Computed values

Crystal	Case	Functional	Remark	Result
amorphous SiO2 with 4.1 OH per nm²	reaction [C4H10O3P]* + Ru(dmbd)(CO)3 → [C4H10O3P]Ru(dmbd)(CO)2* + CO (Ru(dmbd)(CO)3 = tricarbonyl(2,3-dimethylbutadiene)ruthenium) at a full inhibitor layer of butylphosphonic acid (bound by BuPO3H2 + OH* → PC4H10O3* + H2O; 3.4 per nm²), 1.45 nm² cell	r2SCAN+rVV10	an unconfirmed saddle; one patch of a glass that a learned potential made; the slab has a lower form	length of the reacting Ru–O bond in the transition-state structure 2.64 Å; length of the reacting Ru–C bond in the transition-state structure 2.64 Å
amorphous Si3N4 with 4.3 NH2 and 4.3 NH per nm²	reaction [C5H7O2]* + Ru(tmm)(CO)3 → [C5H7O2]Ru(tmm)(CO)2* + CO (Ru(tmm)(CO)3 = tricarbonyl(trimethylenemethane)ruthenium) at a full inhibitor layer of acetylacetone (enol) (bound by Hacac + NH2* → C5H7O2* + NH3; 3.4 per nm²), less one molecule per cell,, 1.16 nm² cell	r2SCAN+rVV10	an unconfirmed saddle; one patch of a glass that a learned potential made; the slab has a lower form	length of the reacting Ru–O bond in the transition-state structure 2.77 Å; length of the reacting Ru–C bond in the transition-state structure 2.70 Å
clean Ru(0001)	reaction RuO4 → RuO3* + O* at a full inhibitor layer of acetylacetone (enol) (bound by Hacac → C5H7O2* + ½ H2; 2.5 per nm²), less one molecule per cell,, in-plane cell area 1.57 nm²	r2SCAN+rVV10	-	shorter forming-or-breaking Ru-O distance at the TS 2.02 Å; reacting Ru-O distance at the transition state (longer of two) 2.29 Å
amorphous TiO2 with 4.1×10¹⁴ OH/cm²	reaction Ru(tmm)(CO)3 → Ru(tmm)(CO)2* + CO (Ru(tmm)(CO)3 = tricarbonyl(trimethylenemethane)ruthenium) at a full inhibitor layer of pyridine (bound by pyridine + H* → C5H6N*; 1.4 per nm²), less one molecule per cell,, in-plane cell area 1.46 nm²	r2SCAN+rVV10	an unconfirmed saddle; one patch of a glass that a learned potential made	length of the reacting Ru–O bond in the transition-state structure 2.73 Å; length of the reacting Ru–C bond in the transition-state structure 2.68 Å
clean (100)-oriented TiN surface	reaction RuO4 → RuO3* + O* at a full inhibitor layer of trimethoxy(propyl)silane (bound by Si(nPr)(OMe)3 → SiC5H13O2* + CH3O*; 1.7 per nm²), in-plane cell area 1.78 nm²	r2SCAN+rVV10	an unconfirmed saddle; other bonds change too	length of the reacting Ru–O bond in the transition-state structure 3.49 Å; length of the reacting O–Ti bond in the transition-state structure 2.20 Å
amorphous Ta2O5 with 4.7×10¹⁴ OH/cm²	reaction [C5H7O2]* + Ru(tmm)(CO)3 → [C5H7O2]Ru(tmm)(CO)2* + CO (Ru(tmm)(CO)3 = tricarbonyl(trimethylenemethane)ruthenium) at a full inhibitor layer of acetylacetone (enol) (bound by Hacac + OH* → C5H7O2* + H2O; 3.1 per nm²), less one molecule per cell,, in-plane cell area 1.27 nm²	r2SCAN+rVV10	one patch of a glass that a learned potential made; the slab has a lower form	length of the reacting Ru–O bond in the transition-state structure 2.85 Å; length of the reacting Ru–C bond in the transition-state structure 2.81 Å
bare Mo(110)	reaction [O]* + Ru(tmm)(CO)3 → [O]Ru(tmm)(CO)2* + CO (Ru(tmm)(CO)3 = tricarbonyl(trimethylenemethane)ruthenium) at a full inhibitor layer of acetic acid (bound by AcOH → C2H3O* + O* + ½ H2; 3.9 per nm²), 1.54 nm² cell	r2SCAN+rVV10	-	length of the reacting Ru–O bond in the transition-state structure 2.65 Å; length of the reacting Ru–C bond in the transition-state structure 2.48 Å
clean Cu(111)	reaction [C2H3O2]* + Ru(dmbd)(CO)3 → [C2H3O2]Ru(dmbd)(CO)2* + CO (Ru(dmbd)(CO)3 = tricarbonyl(2,3-dimethylbutadiene)ruthenium) at a full inhibitor layer of acetic acid (bound by AcOH → C2H3O2* + ½ H2; 6.7 per nm²), in-plane cell area 1.48 nm²	r2SCAN+rVV10	an unconfirmed saddle	length of the reacting Ru–O bond in the transition-state structure 2.61 Å; length of the reacting Ru–C bond in the transition-state structure 2.50 Å
bare Pt(111)	reaction [C5H7O2]* + Ru(tmm)(CO)3 → [C5H7O2]Ru(tmm)(CO)2* + CO (Ru(tmm)(CO)3 = tricarbonyl(trimethylenemethane)ruthenium) at a full inhibitor layer of acetylacetone (enol) (bound by Hacac → C5H7O2* + ½ H2; 2.4 per nm²), 1.67 nm² cell	r2SCAN+rVV10	an unconfirmed saddle	length of the reacting Ru–O bond in the transition-state structure 2.68 Å; length of the reacting Ru–C bond in the transition-state structure 2.79 Å
Cu2O(100) with 5.6 bridging OH/nm² (model of native copper oxide)	reaction [C2H5O]* + Ru(tmm)(CO)3 → [C2H5O]Ru(tmm)(CO)2* + CO (Ru(tmm)(CO)3 = tricarbonyl(trimethylenemethane)ruthenium) at a full inhibitor layer of ethanol (bound by EtOH + OH* → C2H5O* + H2O; 5.6 per nm²), less one molecule per cell,, in-plane cell area 1.43 nm²	r2SCAN+rVV10	a surface atom is drawn up, over an unknown barrier; an unconfirmed saddle	length of the reacting Ru–O bond in the transition-state structure 2.38 Å; length of the reacting Ru–C bond in the transition-state structure 2.52 Å